Cu3Au-type Ni3Sn, (111) slab, 6.4 Å slab; CHGNet 0.3.0 (machine-learned potential); specific surface energy: 1.07 J/m²
CdZn5O6 (C222); DD-RSH-CAM; computed largest Eg near the Fermi energy: 3.203 eV; computed occupied-unoccupied gap: 3.203 eV
monoclinic Zn2WO4 (No. 15), (001) slab, 10.8 Å slab; WC (remark: doubtful: the cells may differ in a second way, such as a distortion that only some of them made, so their differences needn't come from the stated change); electron affinity (EA): 3.13 eV
Ba2TiSnO6 (Pmm2), H substituting for O (site 2 of 5), 8.33% H; HSE06; computed largest Eg near the Fermi energy: 2.892 eV; computed occupied-unoccupied gap: 0.000 eV
ZnCd2Hg2Se2Te3 (Cm); HSE06; crystal density: 6.500 g/cm3; ⟨dNN⟩: 2.668 Å; unit-cell edge length a: 14.74 Å; b-axis length: 4.472 Å; unit-cell edge length c: 10.93 Å; angle between the a and c axes of the conventional cell: 119.2 deg
hexagonal ZrPd2Sb (No. 194), (10-10) slab, 7.7 Å slab; PBEsol; computed energy band gap: 0.00 eV
tetragonal NbSiSe (No. 129); HSE06+D3(BJ); density of states within about 0.4 eV of the Fermi energy: 0.341 states/eV per atom
trigonal Nb4IrRhAl6 (No. 164); LDA (remark: doubtful: it includes the strain energy of another functional's geometry); mixing enthalpy with respect to P63/mmc Nb2IrAl3 and P63/mmc Nb2RhAl3: 0.308 meV per atom